- SnHfGe2 (space group R3m): DFT (r2SCAN) (remark: doubtful: the average over energy may be far from the value at the Fermi level itself, and can even change the other way) N(E) within ~0.4 eV of E_F 0.152 states/eV per atom
- Hf4TiC5 (space group R-3m): DFT (r2SCAN) N(E) within ~0.4 eV of E_F 0.134 states/eV per atom
- CrMnO4 (space group Cmmm): DFT-PBEsol N(E) within ~0.4 eV of E_F 0.395 states/eV per atom, spin polarisation in the vicinity of the Fermi level -63.62 %, maximum local spin moment 2.404 Bohr magnetons
- Mg6AgIn (space group P4/mmm), substitutional Mn on the Mg site (next to 4 In and 8 Mg), 1 in every 24 substituted: DFT-PBE N(E) within ~0.4 eV of E_F 0.441 states/eV per atom, spin polarisation in the vicinity of the Fermi level -7.03 %, net μ_spin per cell 3.736 Bohr magnetons, maximum local spin moment 3.786 Bohr magnetons
- ZnSiP2 (space group P3m1), Cu substituting for Zn, 25% Cu: DFT (r2SCAN) (remark: doubtful: the k-mesh, or the interpolation on it, may be too coarse) N(E) within ~0.4 eV of E_F 0.197 states/eV per atom
- ScRuP (space group P-62m), neutral missing P atom (next to 3 Ru and 6 Sc), 27 atoms per supercell: DFT-PBE N(E) within ~0.4 eV of E_F 0.501 states/eV per atom
- TiWCP (space group P-6m2), substitutional O on the P site (next to 6 Ti), 1 in every 8 substituted: DFT-PBE N(E) within ~0.4 eV of E_F 0.407 states/eV per atom
- Ca3NbO4 (space group Pm-3m): DFT-PBE N(E) within ~0.4 eV of E_F 0.399 states/eV per atom
- VCo2Sn (space group Fm-3m), substitutional Pb on the Sn site, 1 in every 8 substituted: DFT (r2SCAN) N(E) within ~0.4 eV of E_F 0.610 states/eV per atom, spin polarisation in the vicinity of the Fermi level 94.00 %, net μ_spin per cell 24 Bohr magnetons, maximum local spin moment 1.196 Bohr magnetons
- PtCuAl3 (space group P3m1), neutral Al-on-Cu antisite, 30-atom cell: DFT (LDA) N(E) within ~0.4 eV of E_F 0.253 states/eV per atom
- half-Heusler MgCuSn, neutral missing Sn atom, 24 atoms per supercell: DFT-PBEsol N(E) within ~0.4 eV of E_F 0.359 states/eV per atom
- ordered WGe0.5Si1.5 (space group Cmmm): DFT-PBE N(E) within ~0.4 eV of E_F 0.168 states/eV per atom